Computed values

According to r2SCAN+rVV10, I4/mmm MoSi2(001) on Cmcm CaSO4(010), fit 4 (remark: this method failed a lab check: work of separation) has a work of separation (WoS) of 0.283 J m-2. At the r2SCAN+rVV10 with HSE06 band edges level, a Pm-3m PrCd(110) contact on Cc Cu2GeSe3(010) (remark: this method failed a lab check: a barrier's change between two metals on one substrate; 4f levels left out) shows a Schottky barrier Φn of -0.111 eV and a Schottky barrier Φp of 0.594 eV.